We ran DFT-r2SCAN on ScAuSi [P-6m2, #187] and found that its γ (most stable face and termination) is 0.85 J m-2 and its work function of the most stable termination of the lowest-energy surface is 4.67 eV.